Simulation summary

Within DFT (PBE), In-site Zr in ordered In0.5Al0.5N (I-42d) (site fraction 1/8) is found to have an energy of substitution of -2.20 eV.
A neutral Nb monovacancy in K3TaNb2O9 (Amm2) (30-atom supercell) was studied in r2SCAN meta-GGA (remark: doubtful), where its net spin magnetisation per cell equals 3 Bohr magnetons.
a (010)-oriented AlGa5P6 surface (Cm) (d_slab = 17.5 Å) was studied in DFT (PBE), where its E_surf equals 0.73 J m⁻².
A sheet of SnGe3AsS2Cl (Pm) (1 layer) was studied in rev-vdW-DF2, where its cleavage energy E_cl equals 0.40 J m⁻².
a (0001)-oriented dhcp copper surface (d_slab = 6.2 Å) was studied in PBEsol+D3(BJ) (remark: doubtful), where its mean density of states in a window of roughly ±0.2 eV centred on E_F equals 0.343 states/eV per atom.
elemental silver (Ag) (Fm-3m) was studied in PW91, where its mean density of states in a window of roughly ±0.4 eV centred on E_F equals 0.290 states/eV per atom.
A (10-10) film of SiO2 (about 7 Å thick, with S for the outermost O) was studied in r2SCAN+D3(BJ), where its ionization potential equals 6.91 eV.
IrCuAl4 (R-3m) was studied in r2SCAN meta-GGA, where its length of lattice vector a equals 4.097 Å and its c lattice constant equals 20.23 Å.